Computed values

## Ti2Co3NiAl6 (space group I4mm), at 6 GPa
HISS results
N(E) within ~0.4 eV of E_F: 0.271 states/eV per atom

## Nb₃TiCN₂ (space group Immm)
MACE-MPA-0 (machine-learned potential) results
lowest zone-centre optic mode frequency (negative when imaginary): 145.0 cm^-1

## ScNiPdIn (space group F4̄3m)
r2SCAN+rVV10 results
average volume per atom: 16.1 Å^3/atom

## FeCr₂S₄ (space group C2/m), under 3 GPa pressure
AM05 results
N(E) within ~0.2 eV of E_F: 0.723 states/eV per atom

## ordered Ba₀.₅Sr₀.₅Al₂S₂Se₂ (space group C222), under 4 GPa pressure
r2SCAN meta-GGA results
average volume per atom: 24.2 Å^3/atom

## ZrCoNiSi₂ (space group I4̄m2)
r2SCAN meta-GGA results
remark: without LO-TO splitting
top zone-centre optical mode: 496 cm^-1

## ordered Mg₀.₅Zn₀.₅S (space group R3m), (0001) plane strained biaxially by -1.5%
HSE06 hybrid DFT results
calculated band gap: 3.72 eV

## LaAgMgCd₄ (space group P4/mmm)
r2SCAN+rVV10 results
average volume per atom: 24.7 Å^3/atom

## Ge2AlGa3O8 (space group P1)
DFT (PBEsol) results
remark: doubtful
m_h* (harmonic average over directions): 2.089 m0

## ordered SbSI₀.₇₅Cl₀.₂₅ (space group Cm)
r2SCAN+D3(BJ) results
average volume per atom: 30.2 Å^3/atom

## SrBeAsH (space group P3m1)
HSE06 hybrid DFT results
calculated direct band gap: 3.088 eV

## Rb2InBiBr4Cl2 (space group P1)
r2SCAN meta-GGA results
effective mass of electrons: 0.35 m0

## CaFeBiHfO6 (space group R3)
MS-B86bl results
remark: not the ground state
ΔE_f: -2.13 eV atom⁻¹

## ordered W₀.₅Mo₀.₅Pt (space group P4/mmm)
PET-OMat-S (machine-learned potential) results
bulk modulus B: 270 GPa

## ZnIn₂GeN₄ (space group I4̄2m)
PET-OMAD-S+D3(BJ) (machine-learned potential) results
average volume per atom: 13.1 Å^3/atom

## LiZrPtGa (space group F-43m), +4.5% biaxial strain in the (001) plane
optB88-vdW results
strain energy E_s: 28.05 meV per atom
average of the two in-plane principal stresses (tension taken as positive): 6.271 GPa